With r²SCAN, we obtain for silicon-III (-1.6% isotropic strain within the (001) plane) a density of 2.610 g/cm³, a mean distance to the nearest neighbour of 2.309 Å, a shortest distance from Si to its first shell of neighbours of 2.309 Å, a longest distance from Si to its first shell of neighbours of 2.381 Å and a strain normal to the (001) plane of 0.658 %. When Si (Si-III (gamma), cubic, Ia-3) is measured, the density is 2.559 g/cm³ (metastable, after pressure release). Calculations on ordered Rb0.5Na0.5MgSb [P4mm] with r²SCAN yield a density of 3.450 g/cm³, a mean distance to the nearest neighbour of 3.114 Å, a lattice constant a of 4.733 Å, a lattice constant c of 8.607 Å and a mean distance from the Sb site to its 4 nearest neighbours of 2.908 Å. With r²SCAN, we obtain for Ga2PtSiSr [I4mm] a density of 7.556 g/cm³, a mean distance to the nearest neighbour of 2.611 Å, a lattice constant a of 4.324 Å, a lattice constant c of 10.58 Å and a mean distance from the Ga site to its 8 nearest neighbours of 2.833 Å. Calculations on Cl5F3Pd2 [Cm] with r²SCAN yield a density of 3.849 g/cm³, a mean distance to the nearest neighbour of 2.115 Å, a lattice constant a of 9.582 Å, a lattice constant b of 7.722 Å, a lattice constant c of 7.011 Å and a β of the conventional cell of 132.0 °. Calculations on AsGa3InN3 [Cm] with r²SCAN yield a density of 6.229 g/cm³, a mean distance to the nearest neighbour of 2.035 Å, a lattice constant a of 11.29 Å, a lattice constant b of 3.464 Å, a lattice constant c of 6.103 Å and a β of the conventional cell of 99.85 °. Calculations on InLiSn [F-43m] with r²SCAN yield a density of 5.838 g/cm³, a mean distance to the nearest neighbour of 2.811 Å, a lattice constant a of 6.492 Å and a mean distance from the Li site to its 8 nearest neighbours of 2.811 Å. In experiments on it, a = 6.676 Å (MgAgAs type). Calculations on InGaAl2N4 [Amm2] with r²SCAN yield a density of 5.148 g/cm³, a mean distance to the nearest neighbour of 1.928 Å, a lattice constant a of 3.220 Å, a lattice constant b of 6.458 Å, a lattice constant c of 9.138 Å and a mean distance from the N site to its 4 nearest neighbours of 1.979 Å. With r²SCAN, we obtain for Al3Cu4Ti [P4/mmm] a density of 6.025 g/cm³, a mean distance to the nearest neighbour of 2.564 Å, a lattice constant a of 4.081 Å, a lattice constant c of 6.339 Å and a mean distance from the Cu site to its 8 nearest neighbours of 2.584 Å. Calculations on Al3Ba2Cu6Sr [C2/m] with r²SCAN yield a density of 5.107 g/cm³, a mean distance to the nearest neighbour of 2.643 Å, a lattice constant a of 7.473 Å, a lattice constant b of 12.94 Å, a lattice constant c of 6.077 Å and a β of the conventional cell of 114.2 °. With PBEsol, we obtain for C2Hf3 [R3m] a density of 12.70 g/cm³, a mean distance to the nearest neighbour of 2.233 Å, a lattice constant a of 3.273 Å, a lattice constant c of 23.66 Å and a mean distance from the Hf site to its first shell of neighbours of 2.276 Å. Calculations on Ag3Ca2 [Immm] with r²SCAN yield a density of 5.537 g/cm³, a mean distance to the nearest neighbour of 2.917 Å, a lattice constant a of 4.389 Å, a lattice constant b of 6.304 Å, a lattice constant c of 8.752 Å and a mean distance from the Ag site to its first shell of neighbours of 3.038 Å. Calculations on AsIn3P2 [Pmn21] with r²SCAN yield a density of 5.002 g/cm³, a mean distance to the nearest neighbour of 2.570 Å, a lattice constant a of 4.224 Å, a lattice constant b of 12.69 Å, a lattice constant c of 5.965 Å and a mean distance from the In site to its 4 nearest neighbours of 2.587 Å. Calculations on As5In7P2 [R3m] with r²SCAN yield a density of 5.312 g/cm³, a mean distance to the nearest neighbour of 2.606 Å, a lattice constant a of 4.279 Å, a lattice constant c of 73.33 Å and a mean distance from the In site to its 4 nearest neighbours of 2.620 Å. With r²SCAN, we obtain for Ca2O6SbY [R3] a density of 4.773 g/cm³, a mean distance to the nearest neighbour of 2.083 Å, a lattice constant a of 5.688 Å, a lattice constant c of 14.41 Å and a mean distance from the Ca site to its 3 nearest neighbours of 2.333 Å. With r²SCAN, we obtain for Ru2VZr [P4/mmm] a density of 9.323 g/cm³, a mean distance to the nearest neighbour of 2.657 Å, a lattice constant a of 3.084 Å and a mean distance from the V site to its 8 nearest neighbours of 2.598 Å. Calculations on Ta2O5 (tantala) [C2/m] (12 GPa) with r²SCAN yield a density of 8.231 g/cm³, a mean distance to the nearest neighbour of 1.894 Å, a shortest distance from O to its first shell of neighbours of 1.875 Å, a longest distance from O to its first shell of neighbours of 2.023 Å and a change in volume of -27.29 %. Experiment gives Ta2O5 (phase not stated) at ambient pressure a density of 8.2 g/cm³ (printed as specific gravity).